Simulation summary

formula; system; method; remark; segregation energy to the first (surface) atomic layer, referenced to the eighth layer (negative if favorable) [eV]; segregation energy from layer 8 to layer 4, negative if favorable [eV]
(111) face of silicon capped with hydrogen atoms; neutral S atom on Si's site, surface cell area 1.15 nm²; RPBE//r²SCAN+rVV10; "r2SCAN+rVV10 missed its lab check; the dopant has lost some of that site's bonds"; -0.28; 0.02